Computed values

Tl2Zr5Se8Br6 (space group P-3) by HSE06, on r2SCAN+rVV10's cells => HSE06 band gap change under 1% in-plane tensile strain 140 meV
Tl2Hf3Se4Br6 (space group R-3) by HSE06, on r2SCAN+rVV10's cells => HSE06 band gap change under 1% in-plane tensile strain 148 meV